Simulation summary

alpha-aluminum(III) oxide (R-3c), yttrium–yttrium complex (YAl–YAl), lowest-energy configuration for each charge state; DFT-HSE06 (remark: the supercell may bias an open shell's anisotropy; not checked against measurements); change in formation energy at a hydrostatic volume change of -1.5% (charge +1, Fermi level at the valence band top): 614 meV; change in formation energy at a hydrostatic volume change of +1.5% (charge +1, Fermi level at the valence band top): -606 meV; change in formation energy at -2% biaxial strain in the (001) plane (charge +1, Fermi level at the valence band top): 1781 meV; change in formation energy at +2% biaxial strain in the (001) plane (charge +1, Fermi level at the valence band top): -1503 meV; change in formation energy at -1% strain under uniaxial stress along [100] in the most favourable orientation (charge +1, Fermi level at the valence band top): 283 meV; change in formation energy at +1% strain under uniaxial stress along [100] in the most favourable orientation (charge +1, Fermi level at the valence band top): -304 meV
4H-SiC (P63mc), P on Si's site next to interstitial C, in its lowest form at each charge; DFT-HSE06 (remark: not checked against measurements); change in formation energy at a hydrostatic volume change of -1.5% (charge 0): 211 meV; change in formation energy at a hydrostatic volume change of +1.5% (charge 0): -206 meV; change in formation energy at -2% biaxial strain in the (001) plane (charge 0): 720 meV; change in formation energy at +2% biaxial strain in the (001) plane (charge 0): -729 meV; change in formation energy at -1% strain under uniaxial stress along [100] in the most favourable orientation (charge 0): -26 meV; change in formation energy at +1% strain under uniaxial stress along [100] in the most favourable orientation (charge 0): -234 meV
orthorhombic HfO2 (hafnium(IV) oxide) (Pca2_1), strontium–vacancy complex (SrHf–VO), lowest-energy configuration for each charge state; DFT-HSE06 (remark: not checked against measurements); change in formation energy at a hydrostatic volume change of -1.5% (charge 0): 186 meV; change in formation energy at a hydrostatic volume change of +1.5% (charge 0): -192 meV; change in formation energy at -2% biaxial strain in the (001) plane (charge 0): 186 meV; change in formation energy at +2% biaxial strain in the (001) plane (charge 0): -260 meV; change in formation energy at -1% strain under uniaxial stress along [100] (charge 0): 56 meV; change in formation energy at +1% strain under uniaxial stress along [100] (charge 0): -61 meV
c-elemental silicon, aluminum–bismuth complex (AlSi–BiSi), lowest-energy configuration for each charge state; DFT-HSE06; change in formation energy at a hydrostatic volume change of -1.5% (charge 0): 181 meV; change in formation energy at a hydrostatic volume change of +1.5% (charge 0): -177 meV; change in formation energy at -2% biaxial strain in the (001) plane in the most favourable orientation (charge 0): 296 meV; change in formation energy at +2% biaxial strain in the (001) plane in the most favourable orientation (charge 0): -303 meV; change in formation energy at -1% strain under uniaxial stress along [110] in the most favourable orientation (charge 0): 65 meV; change in formation energy at +1% strain under uniaxial stress along [110] in the most favourable orientation (charge 0): -75 meV
cubic Au (gold) (Fm-3m), substitutional zirconium (ZrAu); DFT-PBEsol (remark: this method missed its lab check); change in formation energy at a hydrostatic volume change of -1.5%: 60 meV; change in formation energy at a hydrostatic volume change of +1.5%: -57 meV; change in formation energy at -2% biaxial strain in the (111) plane: 2 meV; change in formation energy at +2% biaxial strain in the (111) plane: -84 meV; change in formation energy at -1% strain under uniaxial stress along [100]: -2 meV; change in formation energy at +1% strain under uniaxial stress along [100]: -8 meV
wurtzite ZnO (P63mc), Ag on Zn's site next to Sn on Zn's site, in its lowest form at each charge; DFT-HSE06 (remark: not checked against measurements); change in formation energy at a hydrostatic volume change of -1.5% (charge +2, Fermi level at the valence band top): 268 meV; change in formation energy at a hydrostatic volume change of +1.5% (charge +2, Fermi level at the valence band top): -266 meV; change in formation energy at -2% biaxial strain in the (001) plane (charge +2, Fermi level at the valence band top): 507 meV; change in formation energy at +2% biaxial strain in the (001) plane (charge +2, Fermi level at the valence band top): -518 meV; change in formation energy at -1% strain under uniaxial stress along [100] in the most favourable orientation (charge +2, Fermi level at the valence band top): 83 meV; change in formation energy at +1% strain under uniaxial stress along [100] in the most favourable orientation (charge +2, Fermi level at the valence band top): -77 meV
ordered Hf0.5Zr0.5O2 (Pc), lanthanum–silicon complex (LaZr–SiHf), atomically ordered alloy, global-minimum geometry for each charge state q; DFT-HSE06 (remark: not checked against measurements); change in formation energy at a hydrostatic volume change of -1.5% (charge -1, Fermi level at the valence band top): 304 meV; change in formation energy at a hydrostatic volume change of +1.5% (charge -1, Fermi level at the valence band top): -310 meV; change in formation energy at -2% biaxial strain in the (001) plane (charge -1, Fermi level at the valence band top): 487 meV; change in formation energy at +2% biaxial strain in the (001) plane (charge -1, Fermi level at the valence band top): -744 meV; change in formation energy at -1% strain under uniaxial stress along [100] (charge -1, Fermi level at the valence band top): 92 meV; change in formation energy at +1% strain under uniaxial stress along [100] (charge -1, Fermi level at the valence band top): -121 meV
zinc-blende gallium monophosphide (F-43m), silicon at the phosphorus position (SiP), lowest-energy configuration for each charge state; DFT-HSE06 (remark: not checked against measurements); change in formation energy at a hydrostatic volume change of -1.5% (charge -1, Fermi level at the valence band top): 34 meV; change in formation energy at a hydrostatic volume change of +1.5% (charge -1, Fermi level at the valence band top): -35 meV; change in formation energy at -2% biaxial strain in the (001) plane in the most favourable orientation (charge -1, Fermi level at the valence band top): -30 meV; change in formation energy at +2% biaxial strain in the (001) plane in the most favourable orientation (charge -1, Fermi level at the valence band top): -191 meV; change in formation energy at -1% strain under uniaxial stress along [110] in the most favourable orientation (charge -1, Fermi level at the valence band top): -48 meV; change in formation energy at +1% strain under uniaxial stress along [110] in the most favourable orientation (charge -1, Fermi level at the valence band top): -47 meV
zinc-blende gallium monoarsenide, sulfur–hydrogen complex (S_As–H_i), lowest-energy configuration for each charge state; DFT-HSE06; change in formation energy at a hydrostatic volume change of -1.5% (charge 0): 19 meV; change in formation energy at a hydrostatic volume change of +1.5% (charge 0): -22 meV; change in formation energy at -2% biaxial strain in the (001) plane in the most favourable orientation (charge 0): 25 meV; change in formation energy at +2% biaxial strain in the (001) plane in the most favourable orientation (charge 0): -36 meV; change in formation energy at -1% strain under uniaxial stress along [110] in the most favourable orientation (charge 0): -5 meV; change in formation energy at +1% strain under uniaxial stress along [110] in the most favourable orientation (charge 0): -22 meV
alpha-gallium mononitride, iron–nitrogen complex (Fe_Ga–N_i), lowest-energy configuration for each charge state; DFT-HSE06 (remark: not checked against measurements); change in formation energy at a hydrostatic volume change of -1.5% (charge 0): 201 meV; change in formation energy at a hydrostatic volume change of +1.5% (charge 0): -196 meV; change in formation energy at -2% biaxial strain in the (001) plane (charge 0): 188 meV; change in formation energy at +2% biaxial strain in the (001) plane (charge 0): -207 meV; change in formation energy at -1% strain under uniaxial stress along [100] in the most favourable orientation (charge 0): 0 meV; change in formation energy at +1% strain under uniaxial stress along [100] in the most favourable orientation (charge 0): -50 meV
α-quartz germanium(IV) oxide, fluorine–yttrium complex (FO–YGe), lowest-energy configuration for each charge state; DFT-HSE06 (remark: the supercell may bias an open shell's anisotropy; not checked against measurements); change in formation energy at a hydrostatic volume change of -1.5% (charge +1, Fermi level at the valence band top): 47 meV; change in formation energy at a hydrostatic volume change of +1.5% (charge +1, Fermi level at the valence band top): -50 meV; change in formation energy at -2% biaxial strain in the (001) plane (charge +1, Fermi level at the valence band top): 140 meV; change in formation energy at +2% biaxial strain in the (001) plane (charge +1, Fermi level at the valence band top): -124 meV; change in formation energy at -1% strain under uniaxial stress along [100] in the most favourable orientation (charge +1, Fermi level at the valence band top): -26 meV; change in formation energy at +1% strain under uniaxial stress along [100] in the most favourable orientation (charge +1, Fermi level at the valence band top): -62 meV
zinc-blende InP (F-43m), Bi on In's site, in its lowest form at each charge; DFT-HSE06; change in formation energy at a hydrostatic volume change of -1.5% (charge 0): 100 meV; change in formation energy at a hydrostatic volume change of +1.5% (charge 0): -97 meV; change in formation energy at -2% biaxial strain in the (001) plane (charge 0): 110 meV; change in formation energy at +2% biaxial strain in the (001) plane (charge 0): -131 meV; change in formation energy at -1% strain under uniaxial stress along [110] (charge 0): 26 meV; change in formation energy at +1% strain under uniaxial stress along [110] (charge 0): -35 meV
monoclinic gallium sesquioxide, calcium–lithium complex (Ca_Ga–Li_i), lowest-energy configuration for each charge state; DFT-HSE06 (remark: not checked against measurements); change in formation energy at a hydrostatic volume change of -1.5% (charge 0): 315 meV; change in formation energy at a hydrostatic volume change of +1.5% (charge 0): -307 meV; change in formation energy at -2% biaxial strain in the (001) plane (charge 0): 791 meV; change in formation energy at +2% biaxial strain in the (001) plane (charge 0): -762 meV; change in formation energy at -1% strain under uniaxial stress along [100] (charge 0): 154 meV; change in formation energy at +1% strain under uniaxial stress along [100] (charge 0): -155 meV
α-quartz SiO2 (P3221), Al on Si's site next to S on O's site, in its lowest form at each charge; DFT-HSE06 (remark: not checked against measurements); change in formation energy at a hydrostatic volume change of -1.5% (charge +1, Fermi level at the valence band top): -5 meV; change in formation energy at a hydrostatic volume change of +1.5% (charge +1, Fermi level at the valence band top): 18 meV; change in formation energy at -2% biaxial strain in the (001) plane (charge +1, Fermi level at the valence band top): -86 meV; change in formation energy at +2% biaxial strain in the (001) plane (charge +1, Fermi level at the valence band top): 167 meV; change in formation energy at -1% strain under uniaxial stress along [100] in the most favourable orientation (charge +1, Fermi level at the valence band top): -81 meV; change in formation energy at +1% strain under uniaxial stress along [100] in the most favourable orientation (charge +1, Fermi level at the valence band top): -58 meV